Computed values

Q: What does optB86b-vdW on r2SCAN geometries give for solute Cr atoms in ZrN (zirconium mononitride) (Fm-3m) (rich limits set by the pure elements or spontaneous vacancies, ignoring other compounds) (remark: not checked against measurements)?
A: The Q_int (equilibrium, Zr-rich, from the most stable site) is 4.88 eV and the Q_int (equilibrium, N-rich, from the most stable site) is 7.70 eV.

Task: estimate the DFT-r2SCAN result for solute Os atoms in NiSi2 (nickel disilicide) (Fm-3m) (rich limits set by the pure elements or spontaneous vacancies, ignoring other compounds) (remark: not checked against measurements).
Answer: Q_int (equilibrium, Ni-rich, from the most stable site) 6.18 eV and Q_int (equilibrium, Si-rich, from the most stable site) 6.51 eV

Task: estimate the DFT-r2SCAN result for solute Ge atoms in NbN (niobium mononitride) (P-6m2) (rich limits set by the pure elements or spontaneous vacancies, ignoring other compounds) (remark: not checked against measurements).
Answer: Q_int (equilibrium, Nb-rich, from the most stable site) 8.37 eV and Q_int (equilibrium, N-rich, from the most stable site) 10.02 eV

Task: estimate the RPBE on r2SCAN geometries result for dissolved Al in IrSi (Pnma) (rich limits set by the pure elements or spontaneous vacancies, ignoring other compounds) (remark: not checked against measurements).
Answer: Q_int (equilibrium, Ir-rich, from the most stable site) 2.78 eV and Q_int (equilibrium, Si-rich, from the most stable site) 2.64 eV

Q: What does PBEsol on r2SCAN geometries give for solute Be atoms in WSi2 (tungsten disilicide) (I4/mmm) (rich limits set by the pure elements or spontaneous vacancies, ignoring other compounds) (remark: not checked against measurements; may not be converged with the cell's size; this route is in doubt)?
A: The Q_int (equilibrium, W-rich, from the most stable site) is 5.55 eV and the Q_int (equilibrium, Si-rich, from the most stable site) is 4.88 eV.

Q: What does optB86b-vdW on r2SCAN geometries give for solute Cd atoms in VN (vanadium mononitride) (P-6m2) (rich limits set by the pure elements or spontaneous vacancies, ignoring other compounds) (remark: not checked against measurements; a structure wasn't relaxed in its final electronic state)?
A: The Q_int (equilibrium, V-rich, from the most stable site) is 10.22 eV and the Q_int (equilibrium, N-rich, from the most stable site) is 12.95 eV.

Q: What does RPBE on r2SCAN geometries give for solute Pd atoms in IrO2 (iridium dioxide) (P42/mnm) (rich limits set by the pure elements or spontaneous vacancies, ignoring other compounds) (remark: not checked against measurements)?
A: The Q_int (equilibrium, Ir-rich, from the most stable site) is 4.12 eV and the Q_int (equilibrium, O-rich, from the most stable site) is 5.95 eV.